We ran r²SCAN with spin–orbit coupling on electrons as charge carriers in Ba5OSe4 in I4 and found that its Seebeck coefficient S at T = 300 K and doping concentration 1e+18 cm⁻³ is -496 uV/K, its Seebeck coefficient S at T = 300 K and doping concentration 1e+19 cm⁻³ is -306 uV/K, its Seebeck coefficient S at T = 300 K and doping concentration 1e+20 cm⁻³ is -147 uV/K and its Seebeck coefficient S at T = 300 K and doping concentration 1e+21 cm⁻³ is -33 uV/K. We ran HSE06 with spin–orbit coupling on electrons as charge carriers in BiAlNi2Zr2 in I-42d and found that its Seebeck coefficient S at T = 300 K and doping concentration 1e+18 cm⁻³ is -483 uV/K, its Seebeck coefficient S at T = 300 K and doping concentration 1e+19 cm⁻³ is -294 uV/K, its Seebeck coefficient S at T = 300 K and doping concentration 1e+20 cm⁻³ is -146 uV/K and its Seebeck coefficient S at T = 300 K and doping concentration 1e+21 cm⁻³ is -37 uV/K. When mobile holes (h⁺) in Mo3Mg2O8 in P63mc is calculated with r²SCAN+U with spin–orbit coupling (remark: The holes are so heavy that they may hop rather than move in bands, which the calculation assumes), the Seebeck coefficient S at T = 300 K and doping concentration 1e+18 cm⁻³ is 825 uV/K, the Seebeck coefficient S at T = 300 K and doping concentration 1e+19 cm⁻³ is 626 uV/K, the Seebeck coefficient S at T = 300 K and doping concentration 1e+20 cm⁻³ is 428 uV/K and the Seebeck coefficient S at T = 300 K and doping concentration 1e+21 cm⁻³ is 228 uV/K. We ran r²SCAN with spin–orbit coupling on electrons as charge carriers in CuThPO in P4/nmm (remark: The undoped crystal's own electrons and holes change the coefficient by 10 μV/K or more up to 10²⁰ per cm³ at 300 K, up to 10²⁰ at 600 K and up to 10²⁰ at 900 K, and the second set's often at heavier doping and lower temperature too. Those values, of which some even have their sign reversed, hang on the overlap, and on giving electrons and holes the same relaxation time. r2SCAN can close a real gap) and found that its Seebeck coefficient S at T = 300 K and doping concentration 1e+18 cm⁻³ is -2 uV/K, its Seebeck coefficient S at T = 300 K and doping concentration 1e+19 cm⁻³ is -7 uV/K, its Seebeck coefficient S at T = 300 K and doping concentration 1e+20 cm⁻³ is -48 uV/K and its Seebeck coefficient S at T = 300 K and doping concentration 1e+21 cm⁻³ is -21 uV/K. When electrons as charge carriers in SnPb7Te8 in Fm-3m is calculated with r²SCAN with spin–orbit coupling (remark: The undoped crystal's own electrons and holes change the coefficient by 10 μV/K or more up to 10¹⁸ per cm³ at 300 K, up to 10¹⁹ at 600 K and up to 10¹⁹ at 900 K, and the second set's often at heavier doping and lower temperature too. Those values hang on the overlap, and on giving electrons and holes the same relaxation time. r2SCAN can close a real gap. HSE06 gives these bands no gap), the Seebeck coefficient S at T = 300 K and doping concentration 1e+18 cm⁻³ is -84 uV/K, the Seebeck coefficient S at T = 300 K and doping concentration 1e+19 cm⁻³ is -102 uV/K and the Seebeck coefficient S at T = 300 K and doping concentration 1e+20 cm⁻³ is -42 uV/K. We ran r²SCAN with spin–orbit coupling on electrons as charge carriers in CdBiO2Cl in P21/m and found that its Seebeck coefficient S at T = 300 K and doping concentration 1e+18 cm⁻³ is -505 uV/K, its Seebeck coefficient S at T = 300 K and doping concentration 1e+19 cm⁻³ is -312 uV/K, its Seebeck coefficient S at T = 300 K and doping concentration 1e+20 cm⁻³ is -149 uV/K and its Seebeck coefficient S at T = 300 K and doping concentration 1e+21 cm⁻³ is -43 uV/K. We ran HSE06 with spin–orbit coupling on electrons as charge carriers in InP4N7 in Pmn21 and found that its Seebeck coefficient S at T = 300 K and doping concentration 1e+18 cm⁻³ is -481 uV/K, its Seebeck coefficient S at T = 300 K and doping concentration 1e+19 cm⁻³ is -289 uV/K, its Seebeck coefficient S at T = 300 K and doping concentration 1e+20 cm⁻³ is -148 uV/K and its Seebeck coefficient S at T = 300 K and doping concentration 1e+21 cm⁻³ is -92 uV/K. We ran r²SCAN with spin–orbit coupling on holes in Cu2AuSbS4 in I-42m (remark: The undoped crystal's own electrons and holes change the coefficient by 10 μV/K or more up to 10²⁰ per cm³ at 300 K, up to 10²⁰ at 600 K and up to 10²¹ at 900 K, and the second set's often at heavier doping and lower temperature too. Those values hang on the overlap, and on giving electrons and holes the same relaxation time. r2SCAN can close a real gap. HSE06 gives these bands a gap of 0.34 eV) and found that its Seebeck coefficient S at T = 300 K and doping concentration 1e+18 cm⁻³ is 3 uV/K, its Seebeck coefficient S at T = 300 K and doping concentration 1e+19 cm⁻³ is 16 uV/K, its Seebeck coefficient S at T = 300 K and doping concentration 1e+20 cm⁻³ is 95 uV/K and its Seebeck coefficient S at T = 300 K and doping concentration 1e+21 cm⁻³ is 62 uV/K. When mobile holes (h⁺) in C6H6CuN5 in Pmmn is calculated with HSE06 with spin–orbit coupling, the Seebeck coefficient S at T = 300 K and doping concentration 1e+18 cm⁻³ is 727 uV/K, the Seebeck coefficient S at T = 300 K and doping concentration 1e+19 cm⁻³ is 529 uV/K, the Seebeck coefficient S at T = 300 K and doping concentration 1e+20 cm⁻³ is 332 uV/K and the Seebeck coefficient S at T = 300 K and doping concentration 1e+21 cm⁻³ is 143 uV/K. We ran r²SCAN with spin–orbit coupling on electrons as charge carriers in niobium subcarbide in Pnma (remark: The undoped crystal's own electrons and holes change the coefficient by 10 μV/K or more up to 10²¹ per cm³ at 300 K, up to 10²¹ at 600 K and up to 10²¹ at 900 K, and the second set's often at heavier doping and lower temperature too. Those values hang on the overlap, and on giving electrons and holes the same relaxation time. r2SCAN can close a real gap) and found that its Seebeck coefficient S at T = 300 K and doping concentration 1e+18 cm⁻³ is -29 uV/K, its Seebeck coefficient S at T = 300 K and doping concentration 1e+19 cm⁻³ is -29 uV/K, its Seebeck coefficient S at T = 300 K and doping concentration 1e+20 cm⁻³ is -29 uV/K and its Seebeck coefficient S at T = 300 K and doping concentration 1e+21 cm⁻³ is -27 uV/K. We ran r²SCAN with spin–orbit coupling on electrons as charge carriers in zinc metagermanate ilmenite and found that its Seebeck coefficient S at T = 300 K and doping concentration 1e+18 cm⁻³ is -321 uV/K, its Seebeck coefficient S at T = 300 K and doping concentration 1e+19 cm⁻³ is -142 uV/K and its Seebeck coefficient S at T = 300 K and doping concentration 1e+20 cm⁻³ is -38 uV/K. When holes in Si2(CN2)N2 in Aea2 is calculated with HSE06 with spin–orbit coupling, the Seebeck coefficient S at T = 300 K and doping concentration 1e+18 cm⁻³ is 704 uV/K, the Seebeck coefficient S at T = 300 K and doping concentration 1e+19 cm⁻³ is 506 uV/K, the Seebeck coefficient S at T = 300 K and doping concentration 1e+20 cm⁻³ is 313 uV/K and the Seebeck coefficient S at T = 300 K and doping concentration 1e+21 cm⁻³ is 149 uV/K.